DFT results

tetragonal CdCa$_2$N$_2$ in I4/mmm, no. 139 / DD-RSH-CAM with spin-orbit coupling / theoretical excess of the least direct gap over the band gap by DD-RSH-CAM 0.72 eV
orthorhombic Cd$_2$MgSe$_3$ in Imm2, no. 44, temperature: 300 / Boltzmann equation in PET-MAD, on a structure that the potential relaxed and DFT didn't / mean lattice thermal conductivity at 300 K by the Boltzmann equation in a learned potential 5.71 W/(m K) / lattice thermal conductivity in its best direction at 300 K by the Boltzmann equation in a learned potential 6.22 W/(m K) / lattice thermal conductivity in its worst direction at 300 K by the Boltzmann equation in a learned potential 5.19 W/(m K) / ratio of the best direction's lattice thermal conductivity to the worst's at 300 K by the Boltzmann equation in a learned potential 1.20 / mean lattice thermal conductivity with one isotope of each element at 300 K by the Boltzmann equation in a learned potential 5.85 W/(m K) / mean width of the phonons, as a share of their frequency, at 300 K by the Boltzmann equation in a learned potential 1.50 %
Hf3Si2 in P4/mbm / r2SCAN meta-GGA / density 10.96 g/cm³ / energy above competing phases -21 meV/atom / cohesive energy 6.53 eV/atom / states at Fermi level 0.64 per eV per atom [lab value: density = 10.92 g/cm³ (U3Si2 type)]
cubic GaCo$_4$CuSe$_8$ in F$\bar{4}$3m, no. 216 / r2SCAN meta-GGA / formation energy -0.41 eV/atom
alpha-CrSr$_2$O$_4$ / r2SCAN meta-GGA / formation energy -2.81 eV/atom
monoclinic MnNiAg$_2$O$_4$ in P2/m, no. 10 / PBEsol+U, on the structure from r2SCAN+U, of the electrons alone, at long wavelengths / birefringence 0.195 / refractive index 3.170
tetragonal PtMnO$_4$ in I4$_1$md, no. 109 / HSE06 hybrid DFT / theoretical least direct gap 1.57 eV
monoclinic Sn$_2$Cd$_2$AsP$_3$ in C2, no. 5 / r2SCAN+rVV10 / volume 25.9 Å³/atom
tetragonal MgAg$_2$SiSe$_4$ in I$\bar{4}$, no. 82 / r2SCAN+rVV10 / bulk modulus 55 GPa
tetragonal Cd$_2$GeSe$_4$ in I$\bar{4}$2m, no. 121 / Boltzmann equation in r2SCAN / share of the lattice thermal conductivity that is tunnelling between modes at 300 K by the Boltzmann equation in r2SCAN 2.23 % / ratio of the best direction's lattice thermal conductivity to the worst's at 300 K by the Boltzmann equation in r2SCAN 1.50 / lattice thermal conductivity in its worst direction at 300 K by the Boltzmann equation in r2SCAN 2.46 W/(m K) / mean width of the phonons, as a share of their frequency, at 300 K by the Boltzmann equation in r2SCAN 2.06 % / mean lattice thermal conductivity in r2SCAN at 300 K 2.87 W/(m K)
tetragonal GaTa$_2$Sb$_3$ in P$\bar{4}$m2, no. 115 / r2SCAN meta-GGA / shear modulus 83 GPa / Young's modulus 205 GPa
NiAs-type TiSb in P6$_3$/mmc, no. 194 / r2SCAN meta-GGA / bulk modulus 94 GPa